Task: estimate the DFT (PBEsol) result for hexagonal close-packed Os (remark: not checked against measurements).
Answer: G/A (ballistic) across (0001) 1.44 ×10¹⁵ S/m², G/A (ballistic) across (10-10) 1.14 ×10¹⁵ S/m², G/A (ballistic) across (11-20) 1.19 ×10¹⁵ S/m², G/A (ballistic) across (10-11) 1.35 ×10¹⁵ S/m² and orientation-averaged ballistic conductance per unit area 1.36 ×10¹⁵ S/m²

Q: What does r2SCAN meta-GGA give for TiNiGe (#62) (r²SCAN meta-GGA geometry, axes labelled c, a, b from longest to shortest)?
A: The G/A (ballistic) across (001) is 0.0577 ×10¹⁵ S/m², the G/A (ballistic) across (100) is 0.0436 ×10¹⁵ S/m², the G/A (ballistic) across (010) is 0.0776 ×10¹⁵ S/m², the G/A (ballistic) across (110) is 0.0724 ×10¹⁵ S/m², the G/A (ballistic) across (101) is 0.0522 ×10¹⁵ S/m² and the G/A (ballistic) across (011) is 0.0744 ×10¹⁵ S/m².

Q: What does DFT (PBEsol) give for Sr3Al2Si2 (#71) (r2SCAN-optimized geometry with lattice parameters a < b < c)?
A: The G/A (ballistic) across (111) is 0.243 ×10¹⁵ S/m².

Q: What does r2SCAN meta-GGA give for HfCo2Si2 (#139) (remark: not checked against measurements)?
A: The G/A (ballistic) across (001) is 0.748 ×10¹⁵ S/m², the G/A (ballistic) across (100) is 0.500 ×10¹⁵ S/m², the G/A (ballistic) across (110) is 0.479 ×10¹⁵ S/m², the G/A (ballistic) across (101) is 0.534 ×10¹⁵ S/m², the G/A (ballistic) across (111) is 0.508 ×10¹⁵ S/m² and the orientation-averaged ballistic conductance per unit area is 0.588 ×10¹⁵ S/m².

Q: What does r²SCAN with spin–orbit coupling give for hexagonal VB2 (remark: not checked against measurements)?
A: The G/A (ballistic) across (0001) is 1.17 ×10¹⁵ S/m², the G/A (ballistic) across (10-10) is 0.980 ×10¹⁵ S/m², the G/A (ballistic) across (11-20) is 0.983 ×10¹⁵ S/m², the G/A (ballistic) across (10-11) is 1.04 ×10¹⁵ S/m² and the orientation-averaged ballistic conductance per unit area is 1.03 ×10¹⁵ S/m².

Task: estimate the r²SCAN with spin–orbit coupling result for SrAg2Si2 (I4/mmm) (remark: not checked against measurements).
Answer: G/A (ballistic) across (001) 0.540 ×10¹⁵ S/m², G/A (ballistic) across (100) 0.453 ×10¹⁵ S/m², G/A (ballistic) across (110) 0.452 ×10¹⁵ S/m², G/A (ballistic) across (101) 0.469 ×10¹⁵ S/m², G/A (ballistic) across (111) 0.457 ×10¹⁵ S/m² and orientation-averaged ballistic conductance per unit area 0.486 ×10¹⁵ S/m²

Q: What does r2SCAN meta-GGA give for AuTe2I (Pmma) (r2SCAN structure, axes b < c < a) (remark: without dispersion, so weakly bound layers or chains may lie too far apart; its Fermi surface is small, so slight doping could change this greatly)?
A: The G/A (ballistic) across (001) is 0.0270 ×10¹⁵ S/m², the G/A (ballistic) across (100) is 0.0160 ×10¹⁵ S/m², the G/A (ballistic) across (010) is 0.0424 ×10¹⁵ S/m², the G/A (ballistic) across (110) is 0.0412 ×10¹⁵ S/m², the G/A (ballistic) across (101) is 0.0263 ×10¹⁵ S/m² and the G/A (ballistic) across (011) is 0.0389 ×10¹⁵ S/m².

Q: What does HSE06 hybrid DFT give for Lu2Ni2In (Cmmm) (r2SCAN structure, axes c < a < b)?
A: The G/A (ballistic) across (001) is 0.548 ×10¹⁵ S/m², the G/A (ballistic) across (100) is 0.627 ×10¹⁵ S/m², the G/A (ballistic) across (010) is 0.312 ×10¹⁵ S/m², the G/A (ballistic) across (110) is 0.619 ×10¹⁵ S/m², the G/A (ballistic) across (101) is 0.683 ×10¹⁵ S/m² and the G/A (ballistic) across (011) is 0.557 ×10¹⁵ S/m².

Q: What does r²SCAN with spin–orbit coupling give for CsCl-type RhBe (remark: not checked against measurements)?
A: The G/A (ballistic) across (001) is 1.36 ×10¹⁵ S/m², the G/A (ballistic) across (110) is 1.38 ×10¹⁵ S/m², the G/A (ballistic) across (111) is 1.39 ×10¹⁵ S/m² and the orientation-averaged ballistic conductance per unit area is 1.38 ×10¹⁵ S/m².

Task: estimate the r2SCAN meta-GGA result for ZrPtGe (#62) (r²SCAN meta-GGA geometry, axes labelled c, a, b from longest to shortest) (remark: its Fermi surface is small, so slight doping could change this greatly).
Answer: G/A (ballistic) across (001) 0.0393 ×10¹⁵ S/m², G/A (ballistic) across (100) 0.0356 ×10¹⁵ S/m², G/A (ballistic) across (010) 0.0511 ×10¹⁵ S/m², G/A (ballistic) across (110) 0.0485 ×10¹⁵ S/m², G/A (ballistic) across (101) 0.0385 ×10¹⁵ S/m² and G/A (ballistic) across (011) 0.0489 ×10¹⁵ S/m²

Task: estimate the HSE06 hybrid DFT result for LuZn12 (#139) (r2SCAN-relaxed structure).
Answer: G/A (ballistic) across (001) 0.600 ×10¹⁵ S/m², G/A (ballistic) across (100) 0.388 ×10¹⁵ S/m², G/A (ballistic) across (110) 0.407 ×10¹⁵ S/m², G/A (ballistic) across (101) 0.557 ×10¹⁵ S/m² and G/A (ballistic) across (111) 0.529 ×10¹⁵ S/m²

Task: estimate the HSE06 hybrid DFT result for SrPt3Al2 (#191) (remark: not checked against measurements; the lattice has imaginary phonons at 295 K in one or more functionals).
Answer: G/A (ballistic) across (0001) 0.737 ×10¹⁵ S/m², G/A (ballistic) across (10-10) 0.247 ×10¹⁵ S/m², G/A (ballistic) across (11-20) 0.260 ×10¹⁵ S/m², G/A (ballistic) across (10-11) 0.622 ×10¹⁵ S/m² and orientation-averaged ballistic conductance per unit area 0.466 ×10¹⁵ S/m²